According to PBE+U, FeLa4NaO8 [Cmmm] has a V/N of 14 Å³/atom.

According to CHGNet 0.3.0+D3(BJ) (machine-learned potential), Sn2TiS6 [P-3m1] (biaxially strained by -0.8% in the (0001) plane) has a V/N of 21 Å³/atom.

At the PBE level, niobium(IV) carbide [F-43m] (-0.75% [111] uniaxial strain) shows a D(E) averaged from about 0.2 eV below to about 0.2 eV above EF of 0.496 states/eV per atom, a ⟨vF⟩ of 5.352 10⁵ m/s, an energy relative to the unstrained structure of 0.552 meV per atom and a σ_uniaxial (tensile > 0) of -1.476 GPa.

Experiment gives WS2 (P63/mmc) a Young's modulus of 302.4 GPa (monolayer). At the PBE+D3(BJ) level, tungsten disulphide [P63/mmc] shows an isotropic shear modulus μ (Hill approximation) of 49.59 GPa, a VRH-averaged elastic modulus E of 119.0 GPa, a C11 of 253.8 GPa, a C12 of 53.34 GPa and a C13 of 10.94 GPa.

At the LDA level, WMoSe2Te2 [P-6m2] (-0.5% biaxial strain in the (0001) plane) (remark: doubtful) shows a conduction-band effective mass of 0.49 mₑ.

At the rev-vdW-DF2 level, MoTaTe4 [P-6m2] (+2.4% (0001) biaxial strain, out-of-plane dimension fixed) shows a mean nearest-neighbour distance of 2.787 angstrom, a shortest Ta–X distance (X in the first shell) of 2.809 angstrom and a maximum first-shell Ta–neighbour separation r_max of 2.809 angstrom.

At the PBEsol level, W2Nb5TiC4 [Pm] shows a unit cell dimension a of 4.846 angstrom, a lattice parameter b of 3.056 angstrom, a c-axis lattice parameter of 10.68 angstrom, a ρ_calc of 9.743 g/cm³, a mean nearest-neighbour distance of 2.137 angstrom and a lattice parameter β (conventional cell) of 90.00 °.

At the SevenNet-l3i5 (machine-learned potential) level, BaTaAsO2 [P4/mmm] shows a bulk elastic modulus of 133 GPa.